We ran r2SCAN+rVV10 on MoReS4 (P-6m2) and found that its DOS near E_F (about ±0.2 eV) is 0.551 states/eV per atom. We ran LDA on HCoSe2 (Cmcm) and found that its formation energy from the elements is -0.19 eV per atom.